tetragonal Mn2FeCo (P4/mmm, #123) | MEAM (force field) | bulk modulus B: 166 GPa